When the (100) surface of Ag2S3 [Fdd2] (12.0 Å film) is calculated with DFT-LDA, the theoretical band gap Eg is 0.95 eV.
When a neutral tantalum vacancy defect (Vac(Ta)) in TaNb₅As₂P₄ [P1, #1] (48-atom cell, μi = μi(pure element)) is calculated with MACE-MPA-0+D3(BJ) (machine-learned potential), the formation energy E_f is 3.52 eV.
We ran MACE-MPA-0 (machine-learned potential) on a neutral palladium vacancy defect (Vac(Pd)) in Pd₂Au₅Ag [Pbam, #55] (32-atom cell, μi = μi(pure element)) and found that its formation energy E_f is 0.90 eV.
We ran hybrid DFT (HSE06) on Pb substituting for V in B-V2O5 [C2/c] (1 in 8) (remark: doubtful: it includes the strain energy of another functional's geometry) and found that its energy of substitution is 8.30 eV.
When the (001) facet of YNbSi [I4/mmm, #139] (15.5 Å thin film) is calculated with BEEF-vdW, the WF is 2.85 eV.
We ran DFT-LDA on the (100) facet of YAu₂Al₂ [I4/mmm, #139] (4.1 Å thin film) and found that its mean density of states in a window of roughly ±0.2 eV centred on EF is 1.153 states/eV per atom.
We ran PET-OMat-S (machine-learned potential) on ScInGaCrO₆ [R3, #146] and found that its incompressibility is 175 GPa.
When a neutral P vacancy in YCuP [P63/mmc] (24-atom cell, from the pure elements) is calculated with mBEEF (remark: doubtful: it includes the strain energy of another functional's geometry), the formation energy E_f is 4.00 eV.
When HfSbTe [Immm] is calculated with DFT (r2SCAN), the average volume per atom is 25.4 Å³/atom.
We ran DFT (PBEsol) on the (0001) facet of RhZn₂Ga [P6₃/mmc, #194] (11.9 Å thin film) and found that its surface energy per unit area is 1.22 J m-2.
We ran DFT (r2SCAN) on the (001) facet of SrIr₄In₆ [I4̄2m, #121] (5.0 Å thin film) and found that its mean density of states in a window of roughly ±0.2 eV centred on EF is 0.889 states/eV per atom.
We ran DFT (PBEsol) on the (11-20) surface of BeZn2Te3 [P3m1] (8.4 Å film) and found that its ionization potential (IP) is 5.25 eV.
When a neutral Al vacancy (site 1 of 5) in Ag5Al7 [Pm] (24-atom cell, Al-rich) is calculated with r²SCAN+SOC (remark: doubtful: it includes the strain energy of another functional's geometry), the formation energy E_f is 0.54 eV.
We ran DFT-LDA on the (010) facet of SnGe₅ [P2₁/m, #11] (film thickness: 8.2 Å, termination: H) and found that its CBM depth below vacuum is 3.80 eV.
When a zinc atom occupying a mercury lattice site (Zn(Hg)) (site 1 of 2) in MgCd₃Hg₂Te₆ [P1, #1] (1 out of 4) is calculated with DD-RSH-CAM, the theoretical largest energy gap near the Fermi level is 1.359 eV and the theoretical highest occupied to lowest unoccupied eigenvalue gap is 1.359 eV.
When a neutral aluminum vacancy defect (Vac(Al)) in Sc₂FeAl₄Si₂ [I4/mmm, #139] (simulation box of 36 atoms) is calculated with r²SCAN+rVV10, the mean density of states in a window of roughly ±0.4 eV centred on EF is 0.420 states/eV per atom.